Relaxed structures from a DFT study of Si2Cl6 adsorbed on Co/Si-terminated CoSi(100) precovered with 2.6 CH2CHCH2 per nm²

They can include metastable forms and reference structures, such as a clean host or a free molecule. Learned potentials proposed many of the starting structures, and made any amorphous part.

A slab (C9Cl6Co48H15Si50), relaxed in rev-vdW-DF2 with the first 48 atoms held:
128
Lattice="12.4992 0 0 -3.1248 9.3744 0 0 0 27.5" pbc="T T F"
Co 0 2.219 6
Co 6.25 2.219 6
Co 3.125 5.344 6
Co 9.374 5.344 6
Co 0 8.469 6
Co 6.25 8.469 6
Si 0.983 0 6.055
Si 7.232 0 6.055
Si 4.107 3.125 6.055
Si 10.357 3.125 6.055
Si 0.983 6.25 6.055
Si 7.232 6.25 6.055
Si 4.687 0.58 6.874
Si 10.937 0.58 6.874
Co 2.468 1.562 6.929
Co 8.718 1.562 6.929
Si 1.562 3.704 6.874
Si 7.812 3.704 6.874
Co -0.657 4.687 6.929
Co 5.593 4.687 6.929
Si -1.562 6.829 6.874
Si 4.687 6.829 6.874
Co 2.468 7.812 6.929
Co 8.718 7.812 6.929
Co 4.687 2.468 8.21
Co 10.937 2.468 8.21
Co 1.562 5.593 8.21
Co 7.812 5.593 8.21
Co -1.562 8.718 8.21
Co 4.687 8.718 8.21
Si 0.58 1.562 8.264
Si 6.829 1.562 8.264
Si 3.704 4.687 8.264
Si 9.954 4.687 8.264
Si 0.58 7.812 8.264
Si 6.829 7.812 8.264
Co 5.344 0 9.138
Co 11.594 0 9.138
Si 3.125 0.983 9.084
Si 9.374 0.983 9.084
Co 2.219 3.125 9.138
Co 8.469 3.125 9.138
Si 0 4.107 9.084
Si 6.25 4.107 9.084
Co -0.906 6.25 9.138
Co 5.344 6.25 9.138
Si 3.125 7.232 9.084
Si 9.374 7.232 9.084
Co 0.017 2.22 10.415
Co 6.276 2.232 10.414
Co 9.399 5.34 10.418
Co 3.145 5.363 10.413
Co 0.019 8.467 10.418
Co 6.257 8.48 10.416
Si 0.989 0.002 10.488
Si 7.225 0.001 10.494
Si 4.114 3.143 10.471
Si 10.361 3.122 10.487
Si 0.987 6.247 10.491
Si 7.238 6.234 10.483
Si 4.705 0.569 11.3
Si 10.961 0.555 11.31
Co 8.734 1.546 11.334
Co 2.463 1.566 11.315
Si 1.574 3.671 11.335
Co -0.654 4.638 11.339
Co 5.6 4.673 11.343
Si -1.551 6.821 11.284
Si 4.686 6.818 11.311
Co 8.72 7.816 11.326
Si 7.832 3.659 11.35
Co 2.468 7.798 11.396
Co 4.736 2.478 12.539
Co 10.992 2.408 12.58
Co 1.573 5.543 12.552
Co 7.835 5.543 12.574
Co -1.533 8.745 12.599
Co 4.691 8.727 12.592
Si 6.849 7.782 12.738
Si 0.592 1.537 12.846
Si 6.833 1.542 12.836
Si 9.966 4.615 12.847
Si 0.593 7.781 12.816
Si 3.728 4.674 12.86
Si 3.213 0.928 13.415
Co -0.937 6.214 13.353
Co 5.395 6.217 13.411
Si 9.449 7.091 13.428
Si 9.447 0.854 13.46
Co 8.573 2.928 13.529
Co 2.313 2.997 13.54
Co 2.162 9.349 13.55
Si 0.058 4.065 13.602
Si 6.276 4.078 13.618
Si 3.218 7.093 13.616
Co 8.424 9.176 13.733
C 2.823 3.789 15.42
H 2.909 4.874 15.436
C 4.608 0.151 15.549
C 7.725 2.822 15.47
C 1.575 3.178 15.534
C 6.412 3.545 15.46
C 8.953 3.49 15.488
C 0.26 3.902 15.516
C 2.654 7.263 15.463
C 2.657 8.756 15.495
H 8.979 4.576 15.595
Cl 5.889 6.773 15.566
H 1.64 6.856 15.593
H 5.587 2.873 15.718
Si 7.59 8.351 15.697
H 3.618 9.226 15.726
Cl 0.015 0.474 15.753
H 7.715 1.772 15.767
H 9.841 2.96 15.836
H 3.7 3.254 15.78
H 0.535 9.016 15.76
H 4.664 1.18 15.908
H 1.56 2.158 15.912
H -0.542 3.31 15.978
H 0.308 4.888 15.999
H 6.401 4.405 16.141
H 3.345 6.818 16.193
Cl -1.786 6.645 16.693
Cl 9.487 0.234 16.893
Si 8.852 7.274 17.409
Cl 7.955 5.602 18.228
Cl 9.231 8.538 18.988

A slab (C9Cl6Co48H15Si50), relaxed in rev-vdW-DF2 with the first 48 atoms held:
128
Lattice="12.4992 0 0 -3.1248 9.3744 0 0 0 27.5" pbc="T T F"
Co 0 2.219 6
Co 6.25 2.219 6
Co 3.125 5.344 6
Co 9.374 5.344 6
Co 0 8.469 6
Co 6.25 8.469 6
Si 0.983 0 6.055
Si 7.232 0 6.055
Si 4.107 3.125 6.055
Si 10.357 3.125 6.055
Si 0.983 6.25 6.055
Si 7.232 6.25 6.055
Si 4.687 0.58 6.874
Si 10.937 0.58 6.874
Co 2.468 1.562 6.929
Co 8.718 1.562 6.929
Si 1.562 3.704 6.874
Si 7.812 3.704 6.874
Co -0.657 4.687 6.929
Co 5.593 4.687 6.929
Si -1.562 6.829 6.874
Si 4.687 6.829 6.874
Co 2.468 7.812 6.929
Co 8.718 7.812 6.929
Co 4.687 2.468 8.21
Co 10.937 2.468 8.21
Co 1.562 5.593 8.21
Co 7.812 5.593 8.21
Co -1.562 8.718 8.21
Co 4.687 8.718 8.21
Si 0.58 1.562 8.264
Si 6.829 1.562 8.264
Si 3.704 4.687 8.264
Si 9.954 4.687 8.264
Si 0.58 7.812 8.264
Si 6.829 7.812 8.264
Co 5.344 0 9.138
Co 11.594 0 9.138
Si 3.125 0.983 9.084
Si 9.374 0.983 9.084
Co 2.219 3.125 9.138
Co 8.469 3.125 9.138
Si 0 4.107 9.084
Si 6.25 4.107 9.084
Co -0.906 6.25 9.138
Co 5.344 6.25 9.138
Si 3.125 7.232 9.084
Si 9.374 7.232 9.084
Co 0.017 2.22 10.415
Co 6.276 2.232 10.414
Co 9.399 5.34 10.418
Co 3.145 5.363 10.413
Co 0.019 8.466 10.418
Co 6.257 8.48 10.416
Si 0.989 0.002 10.488
Si 7.225 0.001 10.494
Si 4.114 3.143 10.471
Si 10.361 3.122 10.487
Si 0.987 6.246 10.491
Si 7.238 6.234 10.483
Si 4.705 0.568 11.3
Si 10.961 0.554 11.31
Co 8.733 1.546 11.335
Co 2.462 1.565 11.315
Si 1.573 3.671 11.334
Si 7.832 3.659 11.35
Co -0.654 4.638 11.339
Co 5.599 4.673 11.343
Si -1.551 6.82 11.283
Si 4.686 6.818 11.31
Co 8.719 7.815 11.326
Co 2.468 7.798 11.395
Co 4.735 2.477 12.538
Co 10.991 2.408 12.58
Co 1.573 5.542 12.552
Co 7.835 5.543 12.574
Co -1.533 8.744 12.599
Co 4.691 8.727 12.592
Si 6.848 7.783 12.739
Si 0.591 1.537 12.846
Si 6.832 1.542 12.835
Si 9.965 4.615 12.847
Si 0.593 7.78 12.816
Si 3.728 4.673 12.86
Si 3.213 0.927 13.415
Co -0.937 6.214 13.353
Co 5.395 6.217 13.411
Si 9.45 7.091 13.427
Si 9.448 0.855 13.46
Co 8.571 2.929 13.529
Co 2.312 2.996 13.539
Si 0.057 4.065 13.601
Si 6.275 4.077 13.617
Si 3.218 7.092 13.615
Co 2.162 9.348 13.55
Co 8.424 9.175 13.734
C 2.82 3.787 15.421
H 2.904 4.872 15.437
C 4.606 0.146 15.549
C 7.718 2.82 15.469
C 1.572 3.175 15.533
C 6.402 3.535 15.456
C 8.942 3.495 15.488
C 0.257 3.897 15.515
C 2.655 7.26 15.462
C 2.655 8.752 15.494
H 8.96 4.581 15.592
Cl 5.89 6.765 15.568
H 1.641 6.851 15.589
H 5.579 2.854 15.698
Si 7.59 8.346 15.697
H 3.615 9.223 15.728
Cl 0.012 0.472 15.752
H 7.714 1.769 15.766
H 9.833 2.972 15.84
H 3.698 3.254 15.781
H 0.533 9.01 15.762
H 4.662 1.175 15.911
H 1.558 2.154 15.909
H -0.545 3.304 15.974
H 0.304 4.883 16.002
H 6.378 4.388 16.147
H 3.346 6.815 16.192
Cl -1.792 6.63 16.693
Cl 9.483 0.23 16.889
Si 8.849 7.267 17.409
Cl 7.946 5.6 18.233
Cl 9.235 8.534 18.985

A slab (C9Cl6Co48H15Si50), relaxed in rev-vdW-DF2 with the first 48 atoms held:
128
Lattice="12.4992 0 0 -3.1248 9.3744 0 0 0 27.5" pbc="T T F"
Co 0 2.219 6
Co 6.25 2.219 6
Co 3.125 5.344 6
Co 9.374 5.344 6
Co 0 8.469 6
Co 6.25 8.469 6
Si 0.983 0 6.055
Si 7.232 0 6.055
Si 4.107 3.125 6.055
Si 10.357 3.125 6.055
Si 0.983 6.25 6.055
Si 7.232 6.25 6.055
Si 4.687 0.58 6.874
Si 10.937 0.58 6.874
Co 2.468 1.562 6.929
Co 8.718 1.562 6.929
Si 1.562 3.704 6.874
Si 7.812 3.704 6.874
Co -0.657 4.687 6.929
Co 5.593 4.687 6.929
Si -1.562 6.829 6.874
Si 4.687 6.829 6.874
Co 2.468 7.812 6.929
Co 8.718 7.812 6.929
Co 4.687 2.468 8.21
Co 10.937 2.468 8.21
Co 1.562 5.593 8.21
Co 7.812 5.593 8.21
Co -1.562 8.718 8.21
Co 4.687 8.718 8.21
Si 0.58 1.562 8.264
Si 6.829 1.562 8.264
Si 3.704 4.687 8.264
Si 9.954 4.687 8.264
Si 0.58 7.812 8.264
Si 6.829 7.812 8.264
Co 5.344 0 9.138
Co 11.594 0 9.138
Si 3.125 0.983 9.084
Si 9.374 0.983 9.084
Co 2.219 3.125 9.138
Co 8.469 3.125 9.138
Si 0 4.107 9.084
Si 6.25 4.107 9.084
Co -0.906 6.25 9.138
Co 5.344 6.25 9.138
Si 3.125 7.232 9.084
Si 9.374 7.232 9.084
Co 0.007 2.23 10.417
Co 6.269 2.22 10.416
Co 3.142 5.342 10.414
Co 9.401 5.359 10.413
Co 0.024 8.465 10.415
Co 6.269 8.491 10.414
Si 4.114 3.127 10.486
Si 10.348 3.126 10.498
Si 0.986 6.245 10.486
Si 7.24 6.267 10.477
Si -2.136 9.358 10.482
Si 4.109 9.373 10.491
Si 4.699 0.568 11.28
Si 10.94 0.565 11.311
Co 2.468 1.565 11.324
Si 1.585 3.677 11.312
Si 7.837 3.698 11.303
Co -0.644 4.67 11.335
Co 5.593 4.69 11.313
Si 4.696 6.793 11.334
Co 2.47 7.759 11.333
Co 8.726 7.796 11.346
Co 8.714 1.544 11.407
Si -1.543 6.783 11.351
Co 4.699 8.665 12.546
Co 4.707 2.487 12.593
Co 10.944 2.468 12.592
Co 1.62 5.532 12.578
Co 7.872 5.609 12.552
Co -1.536 8.671 12.57
Si 0.601 1.529 12.739
Si 6.838 1.534 12.831
Si 3.715 4.657 12.841
Si 0.598 7.746 12.842
Si 9.972 4.669 12.877
Si 6.85 7.801 12.86
Co 2.19 9.334 13.346
Si 3.199 0.84 13.426
Si 6.33 4.047 13.398
Co 8.524 9.335 13.415
Co 8.415 3.092 13.515
Si 0.067 3.98 13.462
Co -0.785 6.062 13.525
Co 5.44 6.113 13.537
Si 9.479 0.844 13.613
Si 3.19 7.193 13.603
Si 9.421 7.2 13.624
Co 2.17 2.925 13.732
C 8.775 0.898 15.417
C 8.022 2.189 15.409
C 5.999 6.814 15.435
C 8.686 3.412 15.547
C -1.592 6.013 15.478
C 4.711 6.284 15.529
C -0.353 6.662 15.463
C 9.607 6.753 15.482
C 3.414 7.039 15.519
H 6.19 7.884 15.482
H 8.109 0.048 15.6
Cl 12.101 0.555 15.568
H 6.943 2.147 15.602
H -0.307 7.748 15.558
Si 1.326 2.108 15.699
H 9.753 3.396 15.78
Cl 3.125 3.597 15.75
H -1.604 4.971 15.796
H 0.531 6.121 15.803
H 8.779 6.127 15.828
H 6.827 6.194 15.775
H 8.132 4.282 15.898
H 4.648 5.255 15.874
H 2.61 6.462 15.995
H 3.474 8.028 15.995
H 9.648 7.656 16.101
H 9.589 0.896 16.16
Cl 4.454 0.402 16.694
Cl 0.103 3.377 16.889
Si 2.591 1.029 17.409
Cl -1.424 8.731 18.234
Cl 2.972 2.298 18.983

A slab (C9Cl6Co48H15Si50), relaxed in rev-vdW-DF2 with the first 48 atoms held:
128
Lattice="12.4992 0 0 -3.1248 9.3744 0 0 0 27.5" pbc="T T F"
Co 0 2.219 6
Co 6.25 2.219 6
Co 3.125 5.344 6
Co 9.374 5.344 6
Co 0 8.469 6
Co 6.25 8.469 6
Si 0.983 0 6.055
Si 7.232 0 6.055
Si 4.107 3.125 6.055
Si 10.357 3.125 6.055
Si 0.983 6.25 6.055
Si 7.232 6.25 6.055
Si 4.687 0.58 6.874
Si 10.937 0.58 6.874
Co 2.468 1.562 6.929
Co 8.718 1.562 6.929
Si 1.562 3.704 6.874
Si 7.812 3.704 6.874
Co -0.657 4.687 6.929
Co 5.593 4.687 6.929
Si -1.562 6.829 6.874
Si 4.687 6.829 6.874
Co 2.468 7.812 6.929
Co 8.718 7.812 6.929
Co 4.687 2.468 8.21
Co 10.937 2.468 8.21
Co 1.562 5.593 8.21
Co 7.812 5.593 8.21
Co -1.562 8.718 8.21
Co 4.687 8.718 8.21
Si 0.58 1.562 8.264
Si 6.829 1.562 8.264
Si 3.704 4.687 8.264
Si 9.954 4.687 8.264
Si 0.58 7.812 8.264
Si 6.829 7.812 8.264
Co 5.344 0 9.138
Co 11.594 0 9.138
Si 3.125 0.983 9.084
Si 9.374 0.983 9.084
Co 2.219 3.125 9.138
Co 8.469 3.125 9.138
Si 0 4.107 9.084
Si 6.25 4.107 9.084
Co -0.906 6.25 9.138
Co 5.344 6.25 9.138
Si 3.125 7.232 9.084
Si 9.374 7.232 9.084
Co 0.008 2.212 10.421
Co 6.276 2.213 10.413
Co 9.41 5.34 10.417
Co 3.142 5.362 10.413
Co 0.017 8.464 10.422
Co 6.264 8.482 10.423
Si 0.987 0.006 10.491
Si 4.109 3.137 10.462
Si 10.368 3.12 10.502
Si 0.985 6.245 10.496
Si 7.249 6.259 10.461
Si 4.104 9.367 10.496
Si 4.701 0.56 11.299
Si 10.952 0.577 11.315
Co 2.463 1.565 11.32
Si 1.566 3.67 11.335
Si 7.838 3.685 11.297
Co 5.606 4.683 11.289
Si -1.546 6.827 11.291
Si 4.694 6.808 11.314
Co 8.718 7.835 11.327
Co 8.716 1.576 11.357
Co -0.656 4.638 11.362
Co 2.471 7.792 11.407
Co 4.748 2.488 12.538
Co 7.868 5.566 12.543
Co 10.95 2.411 12.639
Co 1.578 5.541 12.56
Co 4.689 8.691 12.605
Co -1.538 8.755 12.608
Si 6.846 7.765 12.748
Si 6.83 1.487 12.785
Si 9.962 4.635 12.841
Si 3.724 4.673 12.844
Si 0.595 7.777 12.832
Si 0.574 1.554 12.864
Si 9.383 0.845 13.445
Si 3.218 0.917 13.412
Si 6.307 4.042 13.391
Co 5.433 6.141 13.444
Co -0.95 6.222 13.378
Si 9.447 7.134 13.425
Co 2.339 2.99 13.535
Si 3.232 7.067 13.624
Co 2.171 9.35 13.551
Co 8.45 3.017 13.697
Si 0.094 4.078 13.65
Co 8.369 9.206 13.767
C 7.121 3.378 15.395
C 2.98 3.727 15.397
H 3.116 4.808 15.436
C 1.705 3.175 15.54
C 9.555 3.279 15.505
C 2.716 7.281 15.478
C 2.727 8.774 15.496
C 4.693 0.187 15.571
H 6.183 2.842 15.586
C 0.438 3.977 15.562
Cl 6.002 6.567 15.592
H 1.705 6.881 15.639
C 8.317 2.633 15.659
H 10.46 2.692 15.654
H 3.85 3.148 15.711
H 7.12 4.422 15.731
H 9.648 4.355 15.662
Si 7.67 8.26 15.731
H 3.699 9.238 15.691
Cl -0.077 0.567 15.807
H 0.617 9.074 15.815
H 4.776 1.223 15.905
H 1.638 2.154 15.91
H 0.6 4.996 15.943
H 8.26 1.588 15.96
H -0.344 3.498 16.162
H 3.425 6.841 16.194
Cl -1.514 6.755 16.535
Cl 6.421 9.263 17.135
Si 9.1 7.215 17.331
Cl 8.357 5.447 18.108
Cl 9.475 8.422 18.956

A slab (C9Cl6Co48H15Si50), relaxed in rev-vdW-DF2 with the first 48 atoms held:
128
Lattice="12.4992 0 0 -3.1248 9.3744 0 0 0 27.5" pbc="T T F"
Co 0 2.219 6
Co 6.25 2.219 6
Co 3.125 5.344 6
Co 9.374 5.344 6
Co 0 8.469 6
Co 6.25 8.469 6
Si 0.983 0 6.055
Si 7.232 0 6.055
Si 4.107 3.125 6.055
Si 10.357 3.125 6.055
Si 0.983 6.25 6.055
Si 7.232 6.25 6.055
Si 4.687 0.58 6.874
Si 10.937 0.58 6.874
Co 2.468 1.562 6.929
Co 8.718 1.562 6.929
Si 1.562 3.704 6.874
Si 7.812 3.704 6.874
Co -0.657 4.687 6.929
Co 5.593 4.687 6.929
Si -1.562 6.829 6.874
Si 4.687 6.829 6.874
Co 2.468 7.812 6.929
Co 8.718 7.812 6.929
Co 4.687 2.468 8.21
Co 10.937 2.468 8.21
Co 1.562 5.593 8.21
Co 7.812 5.593 8.21
Co -1.562 8.718 8.21
Co 4.687 8.718 8.21
Si 0.58 1.562 8.264
Si 6.829 1.562 8.264
Si 3.704 4.687 8.264
Si 9.954 4.687 8.264
Si 0.58 7.812 8.264
Si 6.829 7.812 8.264
Co 5.344 0 9.138
Co 11.594 0 9.138
Si 3.125 0.983 9.084
Si 9.374 0.983 9.084
Co 2.219 3.125 9.138
Co 8.469 3.125 9.138
Si 0 4.107 9.084
Si 6.25 4.107 9.084
Co -0.906 6.25 9.138
Co 5.344 6.25 9.138
Si 3.125 7.232 9.084
Si 9.374 7.232 9.084
Co 0.017 2.229 10.428
Co 6.256 2.231 10.419
Co 3.153 5.347 10.415
Co 9.393 5.351 10.414
Co 0.013 8.482 10.419
Co 6.263 8.462 10.42
Si 0.983 0 10.5
Si 4.104 3.124 10.508
Si 10.362 3.129 10.495
Si 0.988 6.257 10.467
Si 7.235 6.253 10.489
Si 4.104 9.362 10.488
Si 4.686 0.577 11.284
Si 10.937 0.58 11.284
Co 8.73 1.528 11.292
Si 1.598 3.688 11.309
Si 7.832 3.688 11.289
Co -0.655 4.693 11.325
Co 5.607 4.677 11.35
Si -1.552 6.799 11.346
Si 4.706 6.792 11.348
Co 2.478 7.773 11.31
Co 8.719 7.78 11.329
Co 2.472 1.541 11.395
Co 1.621 5.61 12.546
Co 4.7 2.472 12.616
Co 10.991 2.507 12.616
Co 7.878 5.589 12.583
Co -1.557 8.671 12.577
Co 4.708 8.686 12.579
Si 0.62 1.528 12.849
Si 6.862 1.546 12.841
Si 3.718 4.675 12.84
Si 0.582 7.78 12.841
Si 6.834 7.762 12.845
Si 9.99 4.699 12.862
Co 2.238 9.335 13.307
Si 9.45 0.917 13.436
Co 8.489 3.056 13.378
Si 0.122 4.042 13.412
Co 8.425 9.364 13.351
Si 6.38 3.999 13.451
Si 3.235 0.82 13.608
Co 2.205 3.089 13.554
Co -0.812 6.087 13.57
Co 5.426 6.074 13.565
Si 3.15 7.208 13.572
Si 9.405 7.229 13.596
C 2.835 0.998 15.492
C 2.861 2.493 15.475
C -1.742 6.05 15.5
C 4.503 6.09 15.506
C -0.446 6.585 15.542
C 5.816 6.574 15.545
C 9.521 6.905 15.495
C 3.298 6.986 15.479
H 3.85 2.946 15.598
C 1.73 3.316 15.586
H 1.836 0.598 15.724
H 10.617 4.993 15.746
H 5.992 7.647 15.674
H -0.314 7.66 15.681
H 4.327 5.042 15.765
H 0.776 2.867 15.885
H 1.864 4.36 15.877
H 6.616 5.92 15.894
H 0.377 5.965 15.899
H 8.641 6.38 15.883
H 2.411 6.538 15.944
H 3.499 7.962 15.948
H 9.658 7.849 16.046
H 3.591 0.549 16.154
Cl 6.57 1.525 16.362
Si 6.284 1.75 18.383
Cl 1.179 8.136 18.53
Cl 4.633 2.924 18.702
Cl 4.487 7.849 18.932
Cl 7.933 2.647 19.205
Si 2.849 9.01 19.34
Cl 2.613 9.188 21.366

A slab (C9Cl6Co48H15Si50), relaxed in rev-vdW-DF2 with the first 48 atoms held:
128
Lattice="12.4992 0 0 -3.1248 9.3744 0 0 0 30" pbc="T T F"
Co 0 2.219 6
Co 6.25 2.219 6
Co 3.125 5.344 6
Co 9.374 5.344 6
Co 0 8.469 6
Co 6.25 8.469 6
Si 0.983 0 6.055
Si 7.232 0 6.055
Si 4.107 3.125 6.055
Si 10.357 3.125 6.055
Si 0.983 6.25 6.055
Si 7.232 6.25 6.055
Si 4.687 0.58 6.874
Si 10.937 0.58 6.874
Co 2.468 1.562 6.929
Co 8.718 1.562 6.929
Si 1.562 3.704 6.874
Si 7.812 3.704 6.874
Co -0.657 4.687 6.929
Co 5.593 4.687 6.929
Si -1.562 6.829 6.874
Si 4.687 6.829 6.874
Co 2.468 7.812 6.929
Co 8.718 7.812 6.929
Co 4.687 2.468 8.21
Co 10.937 2.468 8.21
Co 1.562 5.593 8.21
Co 7.812 5.593 8.21
Co -1.562 8.718 8.21
Co 4.687 8.718 8.21
Si 0.58 1.562 8.264
Si 6.829 1.562 8.264
Si 3.704 4.687 8.264
Si 9.954 4.687 8.264
Si 0.58 7.812 8.264
Si 6.829 7.812 8.264
Co 5.344 0 9.139
Co 11.594 0 9.139
Si 3.125 0.983 9.084
Si 9.374 0.983 9.084
Co 2.219 3.125 9.139
Co 8.469 3.125 9.139
Si 0 4.107 9.084
Si 6.25 4.107 9.084
Co -0.906 6.25 9.139
Co 5.344 6.25 9.139
Si 3.125 7.232 9.084
Si 9.374 7.232 9.084
Co 0.017 2.229 10.429
Co 6.257 2.232 10.42
Co 3.153 5.346 10.416
Co 9.393 5.351 10.415
Co 0.013 8.482 10.42
Co 6.262 8.463 10.421
Si 0.983 0.001 10.501
Si 4.105 3.123 10.511
Si 10.361 3.129 10.496
Si 0.987 6.257 10.468
Si 7.235 6.253 10.49
Si 4.103 9.365 10.491
Si 4.688 0.578 11.285
Si 10.936 0.581 11.286
Co 8.728 1.529 11.297
Si 1.599 3.687 11.311
Si 7.831 3.686 11.294
Co -0.654 4.693 11.326
Si -1.554 6.799 11.348
Si 4.707 6.793 11.347
Co 2.478 7.772 11.31
Co 8.719 7.781 11.328
Co 2.473 1.54 11.395
Co 5.607 4.677 11.353
Co 1.621 5.609 12.548
Co 4.704 2.471 12.622
Co 10.991 2.507 12.616
Co 7.878 5.589 12.585
Co -1.559 8.671 12.579
Co 4.709 8.687 12.58
Si 3.719 4.675 12.843
Si 0.58 7.779 12.84
Si 6.834 7.764 12.846
Si 0.62 1.528 12.853
Si 6.865 1.544 12.876
Si 9.99 4.698 12.862
Co 2.237 9.331 13.304
Si 9.451 0.918 13.441
Co 8.489 3.058 13.387
Si 0.121 4.04 13.414
Co 8.426 9.364 13.353
Si 6.381 4.002 13.459
Si 3.234 0.818 13.61
Co 2.209 3.086 13.555
Co -0.812 6.085 13.573
Co 5.424 6.079 13.565
Si 3.153 7.206 13.571
Si 9.403 7.23 13.6
C 2.847 0.999 15.495
C 2.87 2.496 15.478
C -1.744 6.045 15.502
C 4.504 6.108 15.509
C -0.447 6.574 15.549
C 5.82 6.583 15.545
C 9.522 6.905 15.499
C 3.3 7.008 15.484
H 3.857 2.951 15.602
C 1.736 3.314 15.585
H 1.85 0.598 15.734
H 10.608 4.987 15.741
H -0.31 7.648 15.695
H 6.005 7.655 15.672
H 4.322 5.061 15.764
H 0.783 2.863 15.884
H 1.865 4.36 15.874
H 0.372 5.947 15.905
H 6.616 5.923 15.893
H 8.641 6.382 15.891
H 2.413 6.56 15.95
H 3.501 7.986 15.948
H 9.665 7.848 16.051
H 3.608 0.553 16.155
Cl 11.03 1.502 17.554
Cl 9.085 4.048 18.49
Cl -0.096 4.283 18.807
Si 10.8 3.012 18.927
Si 10.675 2.129 21.094
Cl 9.09 0.84 21.21
Cl -0.091 1.123 21.503
Cl 10.426 3.654 22.436

A slab (C9Co48H15Si48), relaxed in rev-vdW-DF2 with the first 48 atoms held:
120
Lattice="12.4992 0 0 -3.1248 9.3744 0 0 0 27.5" pbc="T T F"
Co 0 2.219 6
Co 6.25 2.219 6
Co 3.125 5.344 6
Co 9.374 5.344 6
Co 0 8.469 6
Co 6.25 8.469 6
Si 0.983 0 6.055
Si 7.232 0 6.055
Si 4.107 3.125 6.055
Si 10.357 3.125 6.055
Si 0.983 6.25 6.055
Si 7.232 6.25 6.055
Si 4.687 0.58 6.874
Si 10.937 0.58 6.874
Co 2.468 1.562 6.929
Co 8.718 1.562 6.929
Si 1.562 3.704 6.874
Si 7.812 3.704 6.874
Co -0.657 4.687 6.929
Co 5.593 4.687 6.929
Si -1.562 6.829 6.874
Si 4.687 6.829 6.874
Co 2.468 7.812 6.929
Co 8.718 7.812 6.929
Co 4.687 2.468 8.21
Co 10.937 2.468 8.21
Co 1.562 5.593 8.21
Co 7.812 5.593 8.21
Co -1.562 8.718 8.21
Co 4.687 8.718 8.21
Si 0.58 1.562 8.264
Si 6.829 1.562 8.264
Si 3.704 4.687 8.264
Si 9.954 4.687 8.264
Si 0.58 7.812 8.264
Si 6.829 7.812 8.264
Co 5.344 0 9.138
Co 11.594 0 9.138
Si 3.125 0.983 9.084
Si 9.374 0.983 9.084
Co 2.219 3.125 9.138
Co 8.469 3.125 9.138
Si 0 4.107 9.084
Si 6.25 4.107 9.084
Co -0.906 6.25 9.138
Co 5.344 6.25 9.138
Si 3.125 7.232 9.084
Si 9.374 7.232 9.084
Co 0.018 2.226 10.414
Co 6.278 2.221 10.415
Co 9.387 5.337 10.42
Co 3.138 5.357 10.419
Co 0.017 8.478 10.428
Co 6.256 8.481 10.419
Si 0.986 0.004 10.495
Si 4.112 3.131 10.466
Si 10.359 3.128 10.488
Si 0.983 6.25 10.499
Si 7.228 6.239 10.489
Si 4.105 9.372 10.51
Si 4.723 0.561 11.309
Si 10.955 0.561 11.292
Co 2.47 1.567 11.324
Si 1.572 3.674 11.345
Si 7.831 3.667 11.346
Co 5.603 4.646 11.309
Co -0.656 4.655 11.328
Si -1.564 6.83 11.284
Si 4.688 6.828 11.282
Co 8.727 7.778 11.294
Co 8.732 1.551 11.352
Co 2.473 7.79 11.394
Co 4.745 2.484 12.545
Co 11.002 2.464 12.582
Co 1.566 5.546 12.576
Co 7.832 5.562 12.577
Co 4.703 8.72 12.621
Co -1.508 8.757 12.615
Si 6.842 1.549 12.841
Si 9.958 4.638 12.842
Si 3.705 4.654 12.836
Si 0.62 7.777 12.848
Si 0.615 1.575 12.858
Si 6.865 7.794 12.874
Co -0.95 6.24 13.349
Co 5.363 6.206 13.3
Si 3.247 0.915 13.411
Si 9.449 7.169 13.436
Co 8.489 9.308 13.383
Si 9.506 0.877 13.457
Co 2.313 2.961 13.568
Co 8.547 2.954 13.562
Si 0.029 4.105 13.592
Si 6.276 4.081 13.568
Si 3.236 7.067 13.605
Co 2.207 9.334 13.554
C 1.378 2.922 15.496
C 7.624 2.983 15.504
C 2.675 3.452 15.543
C 8.938 3.464 15.54
C 0.145 3.781 15.491
C 6.417 3.876 15.48
C 2.852 7.241 15.491
C 2.864 8.737 15.477
C 4.848 0.172 15.585
H 3.847 9.199 15.605
H 1.233 1.865 15.738
H 2.811 4.526 15.688
H 9.116 4.536 15.664
H 1.859 6.831 15.732
H 7.448 1.935 15.761
H 4.969 1.217 15.881
H 3.495 2.828 15.9
H 9.736 2.809 15.89
H -0.737 3.259 15.88
H 5.531 3.421 15.94
H 0.773 9.087 15.878
H 0.285 4.725 16.041
H 6.611 4.853 15.95
H 3.618 6.798 16.148
